Calculated properties

Compound	Space group	System	Functional	Result
NiCuSe2S2	P2/m	+1.5% uniaxial strain along [001]	PBEsol	distance from S to its farthest first-shell neighbor 2.486 Å; average transverse strain -0.626 %
HfSnS4	P2/m	+1.5% biaxial strain in the (100) plane	PBE+D3(BJ)	distance from S to its farthest first-shell neighbor 2.640 Å; out-of-plane strain ε⊥ for the (100) orientation -1.541 %